Computed values

compound; symmetry; case; method; remark; result; lab value
Ge2BiInS5; P3m1, #156; -; rVV10; -; "G_Hill 15.36 GPa; Hill-averaged Young's modulus 41.02 GPa; elastic stiffness constant C11 77.86 GPa; elastic stiffness constant C12 49.43 GPa; elastic stiffness constant C13 26.07 GPa; elastic stiffness constant C33 44.19 GPa"; -
Li2AuCl3; P-3m1, #164; -; PBEsol; -; reciprocal of the direction-averaged inverse hole effective mass 1.173 mₑ; -
AlPSe3; R-3, #148; -; vdW-DF-cx; doubtful: it includes the strain energy of another functional's geometry; formation enthalpy -0.4 eV per atom; -
ordered W0.5Mo0.5Si2; C2/m, #12; -; LDA; -; "shortest bond length from Mo to its first coordination sphere 2.589 Å; maximum distance from Mo to its first-shell neighbors 2.606 Å"; -
BaSO3; P21/m; on the lattice of PbSO3; PBEsol; without LO-TO splitting; highest phonon wavenumber at q = 0 (without LO–TO splitting) 952 cm⁻¹; -
Zr3S2Se4; C2/m, #12; -; HSE06; -; theoretical bandgap 0.9 eV; -
ordered Mg0.25Cd0.75; Pm-3m, #221; -; PBE; -; bulk modulus B 43 GPa; Mg0.25Cd0.75 (P63/mmc): bulk modulus = 40.1 GPa (Voigt average from measured stiffnesses)
ordered AlSe0.5S0.5; P3m1, #156; +1.5% equibiaxial strain in (0001); PBE+D3(BJ); -; average volume per atom 23 A^3/atom; -
HfIn3N4; Pm-3m, #221; -; PBEsol; -; "electronic density of states near the Fermi level (within about 0.2 eV) 0.258 states/eV per atom; G_Hill 67.86 GPa; Hill-averaged Young's modulus 181.1 GPa; elastic stiffness constant C11 299.1 GPa; elastic stiffness constant C12 123.5 GPa; elastic stiffness constant C44 57.08 GPa"; -
zincblende cadmium sulfide; F-43m, #216; -1.5% equibiaxial strain in (001); r2SCAN+D3(BJ); -; "total energy per atom referenced to zero strain 1.688 meV/atom; average of the two in-plane principal stresses (tension taken as positive) -0.703 GPa"; -
lanthanum aluminate; Imma, #74; -; r²SCAN; -; formation enthalpy -3.7 eV per atom; LaAlO3 (perovskite, R-3c): formation enthalpy = -1801.6 kJ/mol (298 K)
LiPbVF6; P-31c, #163; -; PBE+U; -; formation enthalpy -3.1 eV per atom; -